DFT results

Within HSE, a nickel substitutional on rhodium in tetragonal Mg$_2$NbRh$_4$In in P4/mmm, no. 123 (1 of 16 replaced) (remark: doubtful: it includes the strain energy of another functional's geometry) is found to have a substitutional energy of 1.4 eV.
Within optPBE-vdW, a niobium substitutional on tantalum in orthorhombic TaIrSi in Pnma, no. 62 (1 of 8 replaced) (remark: doubtful: it includes the strain energy of another functional's geometry) is found to have a substitutional energy of -0.2 eV.
Within GGA-PBEsol, Zn substituting for In (9-fold site) in La5In3O in Fmmm (1 in 12) is found to have a substitutional energy of 0.7 eV.
A chlorine substitutional on selenium (site 1 of 6) in triclinic NbMo$_3$Se$_6$Te$_2$ in P1, no. 1 (1 of 12 replaced) was studied in rVV10 (remark: doubtful: it relaxed to a cell whose proportions differ from the given one's by over 8%), where its substitutional energy equals 0.2 eV.
An antimony substitutional on molybdenum in tetragonal La$_2$MoO$_5$ in I4/m, no. 87 (1 of 4 replaced) was studied in r²SCAN, where its substitutional energy equals 2.5 eV.
Within GGA-PBEsol, a sulfur substitutional on oxygen (3-fold site) in orthorhombic Rb$_2$H$_2$SeO$_2$Cl$_4$ in Cmc2$_1$, no. 36 (1 of 8 replaced) is found to have a substitutional energy of 2.0 eV.
Within GGA-PBEsol, Ag substituting for Ni in MgNiAu6 in P4/mmm (1 in 4) is found to have a substitutional energy of -0.5 eV.
A tungsten substitutional on titanium (site 4 of 5) in monoclinic Ti$_5$VC$_2$N$_4$ in Cm, no. 8 (1 of 15 replaced) was studied in MACE-MPA-0 (machine-learned potential), where its substitutional energy equals 3.1 eV.
Within SevenNet-0 (machine-learned potential), Li substituting for Al in rhombohedral BiAlO3 in R3c (1 in 8) is found to have a substitutional energy of 4.7 eV.
Within TM, a phosphorus substitutional on arsenic (site 2 of 2) in triclinic In$_4$Ga$_4$As$_3$Sb$_5$ in P1, no. 1 (1 of 6 replaced) (remark: doubtful: it includes the strain energy of another functional's geometry) is found to have a substitutional energy of 0.0 eV.
Lu substituting for Y (14-fold site) in Y5Ir3 in P63/mcm (1 in 20) was studied in HSE, where its substitutional energy equals -0.2 eV.
Hg substituting for In (6-fold site) in Sr2In in P31m (1 in 9) was studied in OFR2 (remark: doubtful: it includes the strain energy of another functional's geometry), where its substitutional energy equals 0.0 eV.